Simulation summary

TPSSh gives S (elemental sulfur) (Cmcm) (at a pressure of 4 GPa) a computed bandgap energy of 1.38 eV. Experimentally, S (Fddd) at ambient pressure has a band gap of 2.5 eV.